rev-vdW-DF2 with HSE06 band edges run on rutile (TiO2), Be-on-Ti substitution, atoms exchanged with reservoirs of the pure elements (remark: not checked against measurements) finished: E_form (EF at midgap) = 4.21 eV, energetically most favorable charge state, Fermi level halfway between VBM and CBM = -2 e
r2SCAN with HSE06 band edges run on cubic Y2O3 [Ia-3, No. 206], vanadium-on-Y substitution, Wyckoff position 24d, 6-fold coordinated by O, mean distance 2.28 Å, chemical potentials at the lowest formation energy: Δμ(V) = -0.05 eV, Δμ(Y) = -2.87 eV (referenced to the elements) (remark: not checked against measurements) finished: E_form (EF at midgap) = 1.00 eV
r2SCAN+rVV10 with HSE06 band edges run on alpha-MoTe2, Y-on-Mo substitution, atoms exchanged with reservoirs of the pure elements (remark: not checked against measurements) finished: E_form (EF at midgap) = -0.86 eV, energetically most favorable charge state, Fermi level halfway between VBM and CBM = -1 e
rev-vdW-DF2 with HSE06 band edges run on PbZrO3 [Pbam], Na on Zr's site, with the pure elements as reservoirs (remark: not checked against measurements) finished: E_form (EF at midgap) = 6.09 eV, energetically most favorable charge state, Fermi level halfway between VBM and CBM = -3 e
rev-vdW-DF2 with HSE06 band edges run on ZnInGaO4 [R3m, No. 160], Ge-on-Ga substitution, atoms exchanged with reservoirs of the pure elements (remark: not checked against measurements) finished: E_form (EF at midgap) = 0.06 eV, energetically most favorable charge state, Fermi level halfway between VBM and CBM = 1 e
r2SCAN+rVV10 with HSE06 band edges run on zinc-blende InP, Pb-on-In substitution, atoms exchanged with reservoirs of the pure elements (remark: not checked against measurements) finished: E_form (EF at midgap) = 1.30 eV, energetically most favorable charge state, Fermi level halfway between VBM and CBM = 1 e
HSE06 run on hawleyite (CdS), C in an interstitial position, atoms exchanged with reservoirs of the pure elements (remark: a lower state may be missing; not checked against measurements) finished: E_form (EF at midgap) = 4.85 eV, energetically most favorable charge state, Fermi level halfway between VBM and CBM = 1 e, E_form at the VBM (q = +4) = 1.64 eV, E_form at the VBM (q = +3) = 1.94 eV, E_form at the VBM (q = +1) = 3.79 eV, E_form at the VBM (q = 0) = 5.31 eV
rev-vdW-DF2 with HSE06 band edges run on wurtzite AlN, Cr-on-Al substitution, atoms exchanged with reservoirs of the pure elements (remark: not checked against measurements) finished: E_form (EF at midgap) = 3.37 eV, energetically most favorable charge state, Fermi level halfway between VBM and CBM = 1 e
HSE06 run on wurtzite CdSe, Cu in an interstitial position, atoms exchanged with reservoirs of the pure elements (remark: a lower state may be missing; not checked against measurements) finished: E_form (EF at midgap) = 0.40 eV, energetically most favorable charge state, Fermi level halfway between VBM and CBM = 1 e, E_form at the VBM (q = +1) = -0.39 eV
rev-vdW-DF2 with HSE06 band edges run on zincite (ZnO), Ce-on-Zn substitution, atoms exchanged with reservoirs of the pure elements (remark: not checked against measurements) finished: E_form (EF at midgap) = -4.92 eV, energetically most favorable charge state, Fermi level halfway between VBM and CBM = 2 e
HSE06 run on C [Fd-3m, No. 227], Al in an interstitial position, atoms exchanged with reservoirs of the pure elements (remark: a lower state may be missing; not converged with the cell's size; not checked against measurements) finished: E_form (EF at midgap) = 17.45 eV, energetically most favorable charge state, Fermi level halfway between VBM and CBM = -1 e, E_form at the VBM (q = -1) = 20.10 eV, E_form at the VBM (q = -2) = 24.64 eV
HSE06 run on ordered Ge0.25Si0.75 [P-4m2, No. 115], Hf-on-Si substitution, ordered alloy, Wyckoff position 2g with 2 Si and 2 Ge neighbors at an average distance of 2.38 Å, chemical potentials of the pure elements (remark: a hybrid suits this metal reservoir poorly; not checked against measurements) finished: E_form (EF at midgap) = 2.30 eV, energetically most favorable charge state, Fermi level halfway between VBM and CBM = 0.00 e, E_form at the VBM (q = 0) = 2.30 eV